DFT results

NaZnO$_4$ [P2/m, No. 10] by PBEsol -> lowest optical-branch frequency at the BZ center (negative for an imaginary mode) 97.00 cm^-1
Li$_4$AsH [I4$_1$/a, No. 88] by WC -> lowest optical-branch frequency at the BZ center (negative for an imaginary mode) 69.33 cm^-1
Sr4AuInN2 [Amm2] by SevenNet-l3i5 (machine-learned potential) -> lowest optical-branch frequency at the BZ center (negative for an imaginary mode) 31.86 cm^-1
ordered Cd$_{0.5}$Zn$_{0.5}$Se$_{0.5}$Te$_{0.5}$ [P3m1, No. 156] by PBE -> lowest optical-branch frequency at the BZ center (negative for an imaginary mode) 29.12 cm^-1
Bi$_5$GaSe$_4$Te$_5$ [P3m1, No. 156] by SevenNet-0+D3(BJ) (machine-learned potential) -> lowest optical-branch frequency at the BZ center (negative for an imaginary mode) -26.94 cm^-1
Cd$_2$Hg$_5$Se$_7$ [R3m, No. 160] by Stillinger-Weber (force field) -> lowest optical-branch frequency at the BZ center (negative for an imaginary mode) 21.30 cm^-1
Cu3Bi [Fm-3m] by PBE -> lowest optical-branch frequency at the BZ center (negative for an imaginary mode) 58.44 cm^-1
SiC [P6$_3$/mmc, No. 194] by rev-vdW-DF2 -> lowest optical-branch frequency at the BZ center (negative for an imaginary mode) 35.18 cm^-1
GaIn3As2Sb2 [P3m1] by SevenNet-0 (machine-learned potential) -> lowest optical-branch frequency at the BZ center (negative for an imaginary mode) 29.17 cm^-1
SnPtSe$_4$, two-dimensional structure, both in-plane lattice constants changed by +1% by PBEsol -> lowest optical-branch frequency at the BZ center (negative for an imaginary mode) 77.35 cm^-1
La$_2$VMoN$_4$ [P-6m2, No. 187] by PET-MAD-S 1.6 (machine-learned potential) -> lowest optical-branch frequency at the BZ center (negative for an imaginary mode) 75.77 cm^-1
SiSb$_2$O$_7$ [P6$_3$/m, No. 176] by r2SCAN -> lowest optical-branch frequency at the BZ center (negative for an imaginary mode) 45.65 cm^-1
NiAl$_2$ [P-3m1, No. 164] by MEAM (force field) -> lowest optical-branch frequency at the BZ center (negative for an imaginary mode) 205.3 cm^-1
InTe, sheet, +1% biaxial strain in its plane by PBE -> lowest optical-branch frequency at the BZ center (negative for an imaginary mode) 31.10 cm^-1
InAlBi2 [P3m1] by SevenNet-l3i5 (machine-learned potential) -> lowest optical-branch frequency at the BZ center (negative for an imaginary mode) 26.19 cm^-1
YPaO4 [I41/amd], +4.5% biaxial strain in the (001) plane by r2SCAN -> lowest optical-branch frequency at the BZ center (negative for an imaginary mode) 85.33 cm^-1, orientationally averaged electronic relative permittivity ε$_r$,∞ 5.068, orientationally averaged refractive index in the long-wavelength limit 2.251, refractive index difference n$_e$ − n$_o$ -0.008
fluorite-type CoSi$_2$, under biaxial strain of -0.75% in the (111) plane by PBEsol -> lowest optical-branch frequency at the BZ center (negative for an imaginary mode) 343.6 cm^-1
hcp Ni by MACE-MPA-0 (machine-learned potential) -> lowest optical-branch frequency at the BZ center (negative for an imaginary mode) 135.1 cm^-1
HgZn$_2$SeTe$_2$ [P3m1, No. 156], under biaxial strain of -2.4% in the (0001) plane by PET-OMat-S (machine-learned potential) -> lowest optical-branch frequency at the BZ center (negative for an imaginary mode) 21.18 cm^-1
ordered GaSb$_{0.5}$P$_{0.5}$As [I-4m2, No. 119] by PET-OMat-S (machine-learned potential) -> lowest optical-branch frequency at the BZ center (negative for an imaginary mode) 39.74 cm^-1
graphite (C) [P6$_3$/mmc, No. 194], under biaxial strain of -0.5% in the (0001) plane by rev-vdW-DF2 -> lowest optical-branch frequency at the BZ center (negative for an imaginary mode) 46.99 cm^-1
WSiC2 [P3m1] by r2SCAN -> lowest optical-branch frequency at the BZ center (negative for an imaginary mode) 63.60 cm^-1
La6ZnSiC2 [P4/mmm] by SevenNet-l3i5 (machine-learned potential) -> lowest optical-branch frequency at the BZ center (negative for an imaginary mode) -36.34 cm^-1
RbMgHBr$_2$ [Pmmm, No. 47] by PBEsol -> lowest optical-branch frequency at the BZ center (negative for an imaginary mode) 70.73 cm^-1, orientationally averaged electronic relative permittivity ε$_r$,∞ 3.436, orientationally averaged refractive index in the long-wavelength limit 1.853
wurtzite AlN [P63mc] by r2SCAN -> lowest optical-branch frequency at the BZ center (negative for an imaginary mode) 250.3 cm^-1
wurtzite BeS, under 10 GPa by PBE -> lowest optical-branch frequency at the BZ center (negative for an imaginary mode) 157.6 cm^-1, orientationally averaged electronic relative permittivity ε$_r$,∞ 5.429
PdSnSb2 [R3m] by PET-OMat-S (machine-learned potential) -> lowest optical-branch frequency at the BZ center (negative for an imaginary mode) 26.36 cm^-1
t-HfO$_2$, under biaxial strain of -3.6% in the (100) plane by LDA -> lowest optical-branch frequency at the BZ center (negative for an imaginary mode) 98.68 cm^-1
HfSSe [P3m1, No. 156], -1.5% strain applied along the [1-100] axis by PBE+D3(BJ) -> lowest optical-branch frequency at the BZ center (negative for an imaginary mode) 107.3 cm^-1
Al4P2AsSb [Cm] by MACE-MPA-0 (machine-learned potential) -> lowest optical-branch frequency at the BZ center (negative for an imaginary mode) 74.95 cm^-1
ordered Sc$_{0.5}$Al$_{0.5}$N [P3m1, No. 156], -2.4% strain applied along the [11-20] axis by PBEsol -> lowest optical-branch frequency at the BZ center (negative for an imaginary mode) 194.8 cm^-1, orientationally averaged electronic relative permittivity ε$_r$,∞ 5.927, orientationally averaged refractive index in the long-wavelength limit 2.434
LaAlSe$_3$ [I-4m2, No. 119] by PBEsol -> lowest optical-branch frequency at the BZ center (negative for an imaginary mode) 16.39 cm^-1